Within r2SCAN molecular dynamics, the recoil ejection of AlO from the surface of O-modified Al(110) (2.2 O nm⁻² added to the bare surface) (whole AlO group kicked away from the surface along its normal, ligands shared with neighbours included, 6 Al-Al, 1 Al-O and 2 O-Al surface bonds, Al 1.29 Å below the topmost atom, 0.90 nm² slab cell at 0 K) (remark: this method missed its lab check on differences between elements' cohesive energies; it probably has to squeeze past another atom; the threshold for a recoil of one of its atoms alone could be quite different) is found to have a threshold recoil energy (at which the Al leaves as Al) of 8.20 eV.